{"formula": "HgCdC₄N₄S₄", "sg": "I4̄", "case": "+3% uniaxial strain along [100]", "xc": "DFT (LDA)", "strain energy [meV atom⁻¹]": 1.181, "axial stress under uniaxial loading (tensile positive) [GPa]": 0.752}
{"formula": "Mg₃HgS₄", "sg": "Cmmm", "case": "+3.6% shear strain between [100] and [010]", "xc": "vdW-DF3-opt1", "strain energy [meV atom⁻¹]": 3.147, "τ_shear [GPa]": 1.516}